1. dissociation step *Mo(PF₃)₃ → *Mo(PF₃)₂ + *PF₃ on the (110) facet of Mo: rev-vdW-DF2 (remark: the saddle is mainly another motion than the bond's breaking) length of the breaking Mo-F bond in the transition state 3.57 Å, magnitude of the TS imaginary frequency with the slab atoms held fixed 20 1/cm, total net Bader charge of the adsorbed species in the TS geometry -0.75 e, ZPE correction to Ea,fwd 0.00 eV
2. dissociation of adsorbed Mo(NH₃)F₄ into adsorbed Mo(NH₃)F₃ and F on Mo/N-terminated β-Mo₂N(001): rev-vdW-DF2 length of the breaking Mo-F bond in the transition state 2.75 Å, magnitude of the TS imaginary frequency with the slab atoms held fixed 178 1/cm, total net Bader charge of the adsorbed species in the TS geometry -1.39 e, ZPE correction to Ea,fwd -0.03 eV